Computed values

Within vdW-DF-cx, NbW3S3Se5 (P3m1) (remark: doubtful: it includes the strain energy of another functional's geometry) is found to have an enthalpy of formation of -0.8 eV atom⁻¹.

MoAu2 (Cmcm) was studied in DFT-PBEsol, where its enthalpy of formation equals 0.2 eV atom⁻¹.

Ta4Pd3Au (Pm) was studied in MS-PBEl (remark: doubtful: it includes the strain energy of another functional's geometry), where its enthalpy of formation equals -0.2 eV atom⁻¹.

Within DFT-PBEsol, Co6BPb2 (P-62m) is found to have an enthalpy of formation of 0.3 eV atom⁻¹.